Simulation summary

Within r2SCAN+rVV10, a two-dimensional crystal of monoclinic ordered WSe1.5Te0.5 (space group #6) (1-layer-thick film) (remark: doubtful) is found to have an electron affinity of 5.15 eV.
Mn substituting for Co in TaCoCuAl (space group F-43m) (1 in 8) was studied in PBEsol (remark: doubtful), where its substitution energy equals 0.77 eV.